Computed values

Crystal; Symmetry; Case; Theory; Remark; Result
nickel diphosphide (NiP2); Pnnm; Ag-for-Ni substitution (AgNi), 12.5% Ag doping; r²SCAN; -; electronic DOS in a window of about ±0.4 eV centered on the Fermi energy 0.281 states/eV per atom
Y6In5Ga; Cmmm; -; GGA-PBEsol; -; "electronic DOS in a window of about ±0.4 eV centered on the Fermi energy 0.569 states/eV per atom; Voigt–Reuss–Hill shear modulus 24.96 GPa; VRH Young's modulus 66.42 GPa; ν_VRH 0.331; v_L (polycrystal) 3.882 km s⁻¹; polycrystalline transverse sound velocity 1.953 km s⁻¹"
Hf2V2C3N; C2/m; -; OFR2; -; electronic DOS in a window of about ±0.4 eV centered on the Fermi energy 0.378 states/eV per atom
La2Ni3AlGe4; P-4m2; -; MVS; -; electronic DOS in a window of about ±0.4 eV centered on the Fermi energy 0.391 states/eV per atom
Y3NiSn5; P31m; -; HSE12; -; electronic DOS in a window of about ±0.4 eV centered on the Fermi energy 0.433 states/eV per atom
Re4CrSi3; I4/mcm; -; GGA-PBEsol; -; electronic DOS in a window of about ±0.4 eV centered on the Fermi energy 0.785 states/eV per atom
Ti3InN; Cmmm; S-for-N substitution (SN), sublattice concentration 1/6; r2SCAN+SOC; -; electronic DOS in a window of about ±0.4 eV centered on the Fermi energy 0.661 states/eV per atom
TiPtCu4; F-43m; -; r2SCAN+SOC; -; electronic DOS in a window of about ±0.4 eV centered on the Fermi energy 0.470 states/eV per atom
Co2Hf3Ge4; C2/m; -; HSE; doubtful: a missing or small moment may come from starting with too little spin, or none; electronic DOS in a window of about ±0.4 eV centered on the Fermi energy 0.388 states/eV per atom
IrAl3; Pnma; In-for-Al substitution (InAl) (site 1 of 2), sublattice concentration 1/24; WC; -; electronic DOS in a window of about ±0.4 eV centered on the Fermi energy 0.275 states/eV per atom
SrScPt2In; I-4m2; neutral Sc monovacancy (VSc), 25 atoms per supercell; r2SCAN+SOC; -; electronic DOS in a window of about ±0.4 eV centered on the Fermi energy 0.558 states/eV per atom
Mg2Ir5AlB2; P4/mbm; neutral Ir vacancy (14-fold site), 40-atom cell; r²SCAN; -; electronic DOS in a window of about ±0.4 eV centered on the Fermi energy 0.252 states/eV per atom
5H-CaAlSi; P-6m2; Zr substituting for Ca (site 3 of 3), 1 in 15; GGA-PBEsol; -; electronic DOS in a window of about ±0.4 eV centered on the Fermi energy 0.326 states/eV per atom
CuHf2Bi3; P-4m2; Hg-for-Cu substitution (HgCu), sublattice concentration 1/4; MGGAC; -; electronic DOS in a window of about ±0.4 eV centered on the Fermi energy 0.518 states/eV per atom
ScPd4ZnGa2; Immm; -; optB88-vdW; -; electronic DOS in a window of about ±0.4 eV centered on the Fermi energy 0.377 states/eV per atom
LaRuSn3; I4mm; -; rev-vdW-DF2; -; electronic DOS in a window of about ±0.4 eV centered on the Fermi energy 0.425 states/eV per atom
CuRh2O4; I41/amd; Cl substituting for O, 1 in 16; HSE; -; "electronic DOS in a window of about ±0.4 eV centered on the Fermi energy 0.102 states/eV per atom; spin polarisation near the Fermi level -99.97 %; net magnetic moment of the simulation cell (spin only) 3 Bohr magnetons; maximum local spin moment 0.694 Bohr magnetons"
Sn3Ge4; R-3m; -; N12; -; electronic DOS in a window of about ±0.4 eV centered on the Fermi energy 0.070 states/eV per atom
TiMoAuAl; Pmmm; -; HSE; -; electronic DOS in a window of about ±0.4 eV centered on the Fermi energy 0.431 states/eV per atom
Nb3Cr; Fm-3m; neutral Cr monovacancy (VCr), 32 atoms per supercell; GGA-PBEsol; -; electronic DOS in a window of about ±0.4 eV centered on the Fermi energy 1.210 states/eV per atom
VW3Cr2B4; C2; neutral W monovacancy (v_W) (site 1 of 2), 30 atoms per supercell; rev-vdW-DF2; -; electronic DOS in a window of about ±0.4 eV centered on the Fermi energy 0.471 states/eV per atom
ZrTi3N; Pm-3m; neutral Zr antisite on the Ti site (ZrTi), 40 atoms per supercell; HSE; -; electronic DOS in a window of about ±0.4 eV centered on the Fermi energy 0.731 states/eV per atom
Fe5BrO8; Pmm2; pair in the far arrangement; HSE12s; doubtful: the run may have ended in a false, metastable or unconverged electronic or spin state; "electronic DOS in a window of about ±0.4 eV centered on the Fermi energy 0.002 states/eV per atom; net magnetic moment of the simulation cell (spin only) 34 Bohr magnetons"
α-TiPd; -; Nb-for-Ti substitution (NbTi), sublattice concentration 1/16; HSE; doubtful: the cells may differ in a second way, such as a distortion that only some of them made, so their differences needn't come from the stated change; electronic DOS in a window of about ±0.4 eV centered on the Fermi energy 0.647 states/eV per atom
ScTi2Pt9; P4/mmm; neutral interstitial H atom (H_i), 24 atoms per supercell; r²SCAN; -; electronic DOS in a window of about ±0.4 eV centered on the Fermi energy 0.315 states/eV per atom
Ta3B4; Immm; Re-for-Ta substitution (ReTa) (7-fold site), sublattice concentration 1/15; vdW-DF-cx; -; electronic DOS in a window of about ±0.4 eV centered on the Fermi energy 0.299 states/eV per atom
Sc5Cu2; C2/c; -; HISS; -; electronic DOS in a window of about ±0.4 eV centered on the Fermi energy 0.582 states/eV per atom
ZrNi2Ge3; I4/mmm; Sn-for-Ge substitution (SnGe) (7-fold site), sublattice concentration 1/12; r2SCAN+rVV10; -; electronic DOS in a window of about ±0.4 eV centered on the Fermi energy 0.376 states/eV per atom
MoPd2; I4/mmm; Cu-for-Pd substitution (CuPd), sublattice concentration 1/18; HSE; -; electronic DOS in a window of about ±0.4 eV centered on the Fermi energy 0.557 states/eV per atom
BaMg2Ga6; Immm; -; GGA-PBEsol; -; electronic DOS in a window of about ±0.4 eV centered on the Fermi energy 0.334 states/eV per atom
MgLa2Zn3Al4; P-4m2; neutral Mg antisite on the Al site (MgAl) (site 2 of 3), 30 atoms per supercell; GGA-PBEsol; -; electronic DOS in a window of about ±0.4 eV centered on the Fermi energy 0.359 states/eV per atom
MnFe2Pt2Ni5; P4mm; -; SCAN+rVV10; doubtful: it relaxed to a cell whose proportions differ from the given one's by over 8%; "electronic DOS in a window of about ±0.4 eV centered on the Fermi energy 0.808 states/eV per atom; spin polarisation near the Fermi level -54.99 %; maximum local spin moment 3.730 Bohr magnetons"